Simulation summary

Task: estimate the GGA-PBEsol result for a W(110) slab in Im$\bar{3}$m (reconstruction not included) (remark: not checked against measurements).
Answer: work function 4.90 eV
When the (110) surface of W (Im-3m) is measured, the work function is 5.1 eV ((110) face, clean metal, UV photoelectron spectroscopy).

Q: What does B3LYP-D4/C-PCM give for Si-O bond scission in Si(OSiH$_{3}$)$_{2}$(CH$_{3}$)-OSiH$_{3}$ (low-k OSG cluster model) by aqueous HF in the presence of H$_{3}$PO$_{4}$ (associative mechanism, 3 additional explicit waters, preformed etchant complex at 1 mol/L) (remark: this method missed its lab check)?
A: The Gibbs energy rise at 25 °C (between the two points that set ωB97M-V's barrier) is 81.5 kJ/mol.